According to DFT-r2SCAN, Mg2Pd3Au3 in Pmmm has an average Mg Bader charge of 1.63 e, an average Pd Bader charge of -0.47 e and an average Au Bader charge of -0.61 e. At the DFT-r2SCAN level, Sc8SiSe4S3 in R-3m shows an average Sc Bader charge of 1.61 e, an average Si Bader charge of -2.06 e, an average Se Bader charge of -1.45 e and an average S Bader charge of -1.67 e.